First-principles data

Calculations on NbMnIr2 in P4/mmm with r2SCAN yield a size of the spin moment per manganese atom with spin-orbit interaction included of 3.40 μ_B.
With r2SCAN, we obtain for LaY2InC in P4/mmm an average Bader charge of La of 1.36 e, an average Bader charge of Y of 1.58 e, an average Bader charge of In of -2.24 e and an average Bader charge of C of -2.28 e.